Relaxed structures from a DFT study of these cases:
- cleavage on the (211) plane of FeAl (Pm-3m)
- the (211) surface of FeAl (Pm-3m); a cut that shares one atomic plane's atoms between the two sides, with Al outermost on one side and Fe on the other

They can include metastable forms, forms that only their symmetry keeps from distorting, and reference structures, such as a clean host or a free molecule. Many lattices were held, and may come from another functional. Learned potentials proposed many of the starting structures, and made any amorphous part.

A slab (14 Al and 14 Fe atoms), relaxed in r2SCAN with the first 8 atoms held:
28
Lattice="4.0162 0 0 0 4.9189 0 0 0 27.6" pbc="T T F"
Fe 0 0 12.047
Al 0 2.459 12.047
Al 2.008 0.82 13.206
Fe 2.008 3.279 13.206
Fe 0 1.64 14.366
Al 0 4.099 14.366
Fe 2.008 0 15.525
Al 2.008 2.459 15.525
Al 2.008 0.474 6.137
Fe 2.008 2.903 6.503
Fe 0 1.8 7.159
Al 0 4.174 7.425
Fe 2.008 0.001 8.535
Al 2.008 2.449 8.715
Al 0 0.852 9.69
Fe 0 3.317 9.746
Fe 2.008 1.624 10.915
Al 2.008 4.104 10.883
Al 0 0.815 16.689
Fe 0 3.295 16.657
Fe 2.008 1.602 17.826
Al 2.008 4.067 17.882
Al 0 2.469 18.857
Fe 0 4.917 19.037
Al 2.008 0.745 20.147
Fe 2.008 3.118 20.413
Fe 0 2.016 21.069
Al 0 4.445 21.435

A slab (14 Al and 14 Fe atoms), relaxed in r2SCAN with the first 6 atoms held:
28
Lattice="4.0162 0 0 0 4.9189 0 0 0 28.7" pbc="T T F"
Al 2.008 0.82 13.206
Fe 2.008 3.279 13.206
Fe 0 1.64 14.366
Al 0 4.099 14.366
Fe 2.008 0 15.525
Al 2.008 2.459 15.525
Fe 2.008 0.925 6.707
Al 0 3.969 7.266
Fe 0 1.489 7.431
Fe 2.009 0.037 8.56
Al 2.008 2.53 8.577
Fe 0 3.322 9.658
Al 0 0.846 9.796
Fe 2.008 1.639 10.877
Al 2.008 4.093 10.917
Al 0 2.465 12.024
Fe 0 4.918 12.067
Al 4.011 0.814 16.697
Fe 0 3.287 16.663
Fe 2 1.626 17.826
Al 2.009 4.08 17.863
Al 3.98 2.461 18.911
Fe 0.015 4.908 19.037
Al 2.049 0.723 20.092
Fe 1.942 3.159 20.29
Fe 0.155 1.883 21.24
Al 3.999 4.33 21.421
Al 2.178 1.95 22.426
